Simulation summary

formula, space group, method, remark, result
Hf2Ti4In2N, I4/mmm, r²SCAN, "metallic, and in good metals electrons carry most of the heat", B/G ratio 2.13; longitudinal wave speed cL 4.88 km/s; transverse wave speed cT 2.62 km/s; mean acoustic wave velocity 2.92 km/s; θ_Debye 336 K; κ_min 0.84 W/(m·K)
Mg3Pd2Pt2, "C2/m, monoclinic", r²SCAN, -, "ε1 at 633 nm -7.0; optical dielectric constant (imaginary part, 633 nm) 13"